{"formula": "C3H6ON2", "sg": "I41/a", "xc": "r2SCAN+rVV10", "magnetic moment [μ_B/atom]": 0.0}
{"formula": "RuRh", "sg": "P-6m2", "xc": "r²SCAN", "magnetic moment [μ_B/atom]": 0.0}
{"formula": "Al2VO5", "sg": "Cmcm", "xc": "HSE06", "remark": "the magnetic order is undecided", "magnetic moment [μ_B/atom]": 0.1}
{"formula": "Y4CoTe", "sg": "Pnma", "xc": "r²SCAN", "magnetic moment [μ_B/atom]": 0.0}
{"formula": "V8O", "sg": "P42/mnm", "xc": "HSE06", "magnetic moment [μ_B/atom]": 0.1}
{"formula": "MnTeO3", "sg": "Pnma", "xc": "HSE06", "magnetic moment [μ_B/atom]": 0.0}
{"formula": "rutile-type OsO2", "xc": "r²SCAN", "magnetic moment [μ_B/atom]": 0.0}
{"formula": "Hf2ZrN4", "sg": "I-42d", "xc": "r²SCAN", "magnetic moment [μ_B/atom]": 0.0}
{"formula": "Pt5SnSi", "sg": "P4/mmm", "xc": "r2SCAN+rVV10", "magnetic moment [μ_B/atom]": 0.0}
{"formula": "Ba4SbAsO", "sg": "I4mm", "xc": "r²SCAN", "magnetic moment [μ_B/atom]": 0.0}
{"formula": "NaAcS2", "sg": "I41/amd", "xc": "r2SCAN+rVV10", "magnetic moment [μ_B/atom]": 0.0}
{"formula": "ordered Zr1.5Ti0.5PbN", "sg": "P3m1", "xc": "r²SCAN", "magnetic moment [μ_B/atom]": 0.0}
{"formula": "Co3Pd", "sg": "P63/mmc", "xc": "r²SCAN", "magnetic moment [μ_B/atom]": 1.5}
{"formula": "TiSe", "sg": "Pnma", "xc": "r2SCAN+rVV10", "magnetic moment [μ_B/atom]": 0.0}
{"formula": "ZnAlSbTe", "sg": "Pmm2", "xc": "r2SCAN+rVV10", "magnetic moment [μ_B/atom]": 0.0}
{"formula": "RbCu2S3", "sg": "C2/m", "xc": "r2SCANh", "magnetic moment [μ_B/atom]": 0.0}
{"formula": "K4ZrTe4", "sg": "P42/nmc", "xc": "r2SCAN+rVV10", "magnetic moment [μ_B/atom]": 0.0}
{"formula": "ZrSnF6", "sg": "P2/c", "xc": "r2SCAN+rVV10", "magnetic moment [μ_B/atom]": 0.0}
{"formula": "AcFeO3", "sg": "Pm-3m", "xc": "r2SCAN+U", "magnetic moment [μ_B/atom]": 0.0}
{"formula": "NaCuNi2F7", "sg": "C2/c", "xc": "r2SCAN+U+rVV10", "remark": "the magnetic order is undecided", "magnetic moment [μ_B/atom]": 0.1}
{"formula": "K2VO3", "sg": "Cmcm", "xc": "r2SCAN+U", "remark": "the magnetic order is undecided", "magnetic moment [μ_B/atom]": 0.2}
{"formula": "Ba3V2O7", "sg": "I4/mmm", "xc": "r2SCAN+U", "magnetic moment [μ_B/atom]": 0.0}
{"formula": "Ho2O2Te", "sg": "I4/mmm", "xc": "r²SCAN", "remark": "4f moments left out", "magnetic moment [μ_B/atom]": 0.0}
{"formula": "BaHf(BO3)2", "sg": "R-3c", "xc": "r²SCAN", "magnetic moment [μ_B/atom]": 0.0}